Q: What does r2SCAN meta-GGA give for Ga₄Co₂Fe (I4/mmm) (-1.2% biaxial strain in the (001) plane) (remark: doubtful)?
A: The magnetic moment is 0.04 μB/atom.

Q: What does DFT-LDA give for gamma′-tetracobalt nitride?
A: The magnetic moment is 1.21 μB/atom.